First-principles data

crystal	system	theory	remark	log10 of the hop frequency (s⁻¹) of N2 over its lowest migration barrier at 100 °C, q = 0	log10 of the hop frequency (s⁻¹) of N2 over its lowest migration barrier at 250 °C, q = 0	log10 of the hop frequency (s⁻¹) of N2 over its lowest migration barrier at 400 °C, q = 0
an interstitial N2 molecule in amorphous InGaZnO4 of low density (5.53 g/cm³)	mean over sites beside voids	HSE06 (relaxed in HSE06) + transition-state theory with r²SCAN prefactors	a learned potential made the glass; not checked against measurements; a lower hop is often missed; one hop doesn't show how mobile it is	-13.9	-6.7	-2.8